Simulation summary

crystal  symmetry  functional  density of states within about 0.4 eV of the Fermi level [states/eV per atom]
Ir1 O4 W1  P-42<sub>1</sub>m  WC  0.463